First-principles data

compound	space group	functional	shear modulus [GPa]	tensile modulus [GPa]
CdTh5Se4	R-3m	r²SCAN+rVV10	28	76
Y3Gd2CaNaO5Br2Cl4	Cm	DFT-r2SCAN	18	46
V2Nb4Si5	Ibam	DFT-r2SCAN	130	322
BeCo2	I4/mcm	DFT-r2SCAN	102	260
Ag2ZnSiS4	I-4	r²SCAN+rVV10	16	45
Fe3Lu2Si4	Cmcm	DFT-r2SCAN	67	171
CuO2	C2/c	r²SCAN+U	45	122
Al5Mn2	P4/mbm	DFT-r2SCAN	68	168
PtW2Ti2C3	P6_3/mmc	DFT-PBEsol	127.2	334
Pd13Co2Ti5	C2/m	DFT-r2SCAN	85	222
Bi2TlK2F10	P4/m	DFT-r2SCAN	26	67
LuAlB2O6	C2/c	DFT-r2SCAN	151	373
AlCo3Fe2	Cmmm	DFT-r2SCAN	123	307
ZnSnSb2 (zinc tin antimonide)	R3m	r²SCAN+rVV10	24	61
Re3WC4	P-6m2	DFT-r2SCAN	299	725
VFe2Ir	P4/mmm	DFT-r2SCAN	71	190
Cr2TeO6	P42/mnm	r²SCAN+U	117	299
GaNiMn2	Fm-3m	DFT-r2SCAN	56	145
ZrKRbCl3F3	P-3	DFT-r2SCAN	7	17
Fe2Zn5Cd2S10	P2_1	r²SCAN+rVV10	23	60
HgTl2GeTe4	I-42m	r²SCAN+rVV10	13	33
Sn2Al3F17	C2/c	DFT-r2SCAN	44	101
Ir3Ru	Pm-3m	DFT-r2SCAN	246	604
V2GaO5	P-1	r²SCAN+U	91	239